Calculated properties

Q: What does r²SCAN+rVV10 on rev-vdW-DF2 geometries give for an ordered monolayer of the sulfonic acid C10H5F17O3S (R-SO3H → RSO3* + ½ H2, R = 1H,1H,2H,2H-perfluorodecyl) on bare Mo(110) (remark: this kind of calculation missed its lab check)?
A: The SAM packing density with the lowest energy per adsorbate (2.38 vs 2.86 vs 3.58) is 2.86 molecules/nm².